DFT results

## rhodium monosilicide (RhSi) [P2_13], C interstitial defect (C_i)
LAK + defect scattering theory results
remark: not checked against measurements; only the initial slope, as a whole at.% may add far less; may not be converged with the cell's size
residual resistivity in the dilute limit: 245 μΩ cm per at.%

## cobalt disilicide (CoSi2) [Fm-3m], fluorite-type structure, in uniaxial strain normal to (111), lateral lattice held
r2SCAN meta-GGA results
true tensile stress (at 12% tensile strain): 20.9 GPa
true tensile stress (at 15% tensile strain): 24.9 GPa
true tensile stress (at 18% tensile strain): 29.0 GPa
true tensile stress (at 21% tensile strain): 32.4 GPa
true tensile stress (at 24% tensile strain): 35.1 GPa

## monoclinic hafnium(IV) oxide, Zr–O defect pair (Zr_Hf–O_i), q = -2
r2SCAN meta-GGA results
Bader charge of O (one atom 1.0 Å from the defect's centre): -1.27 e
Bader charge of O (one atom 2.0 Å from the defect's centre): -1.28 e
Bader charge of O (one atom 2.1 Å from the defect's centre): -1.28 e
Bader charge of O (one atom 2.4 Å from the defect's centre): -1.37 e
Bader charge of O (one atom 2.6 Å from the defect's centre): -1.30 e
Bader charge of Hf (one atom 2.6 Å from the defect's centre): 2.62 e

## single Co atom on freestanding monolayer h-BN with one N vacancy
r2SCAN+rVV10 results
remark: this method missed its lab check
binding energy (at its deepest site, against the free atom, positive if bound): 4.91 eV
energy relative to the free atom (at the transition state for passing through): -1.76 eV
energy relative to bulk Co (at its deepest site): -0.02 eV
energy relative to bulk Co (at the transition state for passing through): 3.14 eV
energy relative to an adatom on the pristine sheet (at its deepest site): -4.16 eV
energy relative to an adatom on the pristine sheet (at the transition state for passing through): -1.00 eV

## gaseous Pd(CO)3, name: tricarbonylpalladium
binary-encounter-Bethe (BEB) theory on Hartree-Fock orbitals with an ωB97M-V threshold results
remark: not checked against measurements; Hartree-Fock's electronic state may differ from DFT's
total electron-impact ionization cross section at 70 eV: 12.8 Å²
total electron-impact ionization cross section at 100 eV: 13.1 Å²
total electron-impact ionization cross section at 200 eV: 11.3 Å²
total electron-impact ionization cross section at 500 eV: 7.15 Å²
total electron-impact ionization cross section at 1000 eV: 4.46 Å²

## electron-impact cracking of MnI(CO) gas to Mn(CO)⁺ + I + 2e⁻
CCSD(T)//ωB97X-D3(BJ) results
remark: not checked against measurements; spin-contaminated
thermochemical threshold energy at 0 K: 9.48 eV

## first transition state in the aqueous cleavage of the Si-H bond of SiH2(GeH3)-H (a cluster model of SiGe) by F⁻, 3 further explicit waters, etchant at 1 mol/L, associative path; at this point: Si-F forms
B3LYP-D4/C-PCM results
Si-H distance (bond to the leaving group): 1.481 Å
magnitude of the imaginary frequency: 114 cm-1
Si-F distance (forming bond): 2.167 Å
angle between the forming bond and the bond to the leaving group: 81 degrees

## rutile TiO2, (111) film strained 50% of the way to the lattice of RuO2, space group C2/m, the ideal rutile cell's axes a ≤ b
DFT (PBEsol) results
remark: the same calculation in PBEsol on the r2SCAN+rVV10 structure missed its lab check
optical permittivity along a: 7.26
optical permittivity along b: 7.26
optical permittivity along c: 8.67

## diamond cubic elemental silicon [Fd-3m], Mg interstitial defect (Mg_i), defect charge +2, concentration 1e20 cm⁻³, carrier-phonon scattering not included
HSE06 (partly with r2SCAN force constants) + T-matrix and Boltzmann transport results
remark: the same calculation in r2SCAN missed its lab check on dopants that give free carriers
mean phonon-defect scattering rate (1 THz): 0.032 ns⁻¹
mean phonon-defect scattering rate (1.5 THz): 0.18 ns⁻¹
mean phonon-defect scattering rate (2 THz): 0.67 ns⁻¹
mean phonon-defect scattering rate (3 THz): 5.7 ns⁻¹
mean phonon-defect scattering rate (4 THz): 39 ns⁻¹
mean phonon-defect scattering rate (6 THz): 83 ns⁻¹

## a-InGaZnO (In:Ga:Zn = 4:2:3), O atom (bonded to 3 In at 1.97 to 2.16 Å), sample 5, generated by quenching, no defect introduced
HSE06 on r2SCAN geometries results
remark: such values missed their lab check; a learned potential made the glass
quadrupole coupling C_Q of ¹⁷O: -4.32 MHz

## a shorted capacitor of tetragonal (P4mm) PbTiO3 (001) between IrO2-ended SrIrO3(001) electrodes, 17 cation planes thick, ending in PbO, cubic perovskite SrIrO3 strained to fit the film, abrupt single-domain model
r2SCAN+rVV10 results
remark: the same calculation in HSE06 missed its lab check; a band edge is near the Fermi level in r2SCAN+rVV10, so carriers may spill into the film
electron barrier (interface that the polarization points away from): 1.25 eV
electron barrier (interface that the polarization points toward): 0.15 eV
hole barrier (interface that the polarization points away from): 0.75 eV
hole barrier (interface that the polarization points toward): 1.85 eV

## a-InGaZnO (In:Ga:Zn = 1:3:2), O atom (bonded to 1 In and 2 Ga; 3.11 Å from the defect) at an O vacancy (charge 0; the missing O was bonded to 2 In and 1 Ga; nearest metals Ga at 1.6 Å, In at 1.7 Å, In at 2.2 Å, Zn at 2.7 Å and Ga at 2.7 Å)
HSE06 on r2SCAN geometries results
remark: such values missed their lab check; a learned potential made the glass
quadrupole coupling C_Q of ¹⁷O: 6.27 MHz